Calculated properties

PBEsol run on monoclinic intermetallic AuIn [C2/m] finished: bulk modulus K = 50 GPa
PBEsol run on tetragonal CdCa₂NSb [P4/mmm] finished: bulk modulus K = 68 GPa